DFT results

Within rMS-RPBEl, Ag7AuSn2Sb2 (Fmm2) (remark: doubtful: it includes the strain energy of another functional's geometry) is found to have a mixing energy relative to Ag4SnSb and Au4SnSb in the P4mm structure of -3.463 meV atom⁻¹.